Simulation summary

aqueous-phase [Hf(C₅H₇NO₄)(OH)₂(H₂O)₂], pentagonal bipyramidal, singlet, ligand bound by 1 amine N and 2 carboxyl O; ligand, in any protonation state: L-glutamate
functional: B3LYP-D4/C-PCM with 12 explicit outer waters
mean coordination bond length ⟨Hf–O(carboxyl)⟩: 2.163 Å
average Hf–N(amino) bond distance: 2.389 Å
average Hf–O(hydroxide) bond length: 2.066 Å
average hafnium–water bond length: 2.247 Å
number of H-bonds donated by the solute to the outer waters: 6
nHB accepted from outer-shell waters: 7

[Hf(C₂O₄)₂(OH)(H₂O)₂]⁻ dissolved in water, pentagonal bipyramidal, singlet, ligand bound by 4 carboxyl O; ligand, in any protonation state: oxalate
functional: B3LYP-D4/C-PCM with 12 explicit outer waters
mean coordination bond length ⟨Hf–O(carboxyl)⟩: 2.188 Å
average Hf–O(hydroxide) bond length: 2.015 Å
average hafnium–water bond length: 2.228 Å
number of H-bonds donated by the solute to the outer waters: 5
nHB accepted from outer-shell waters: 8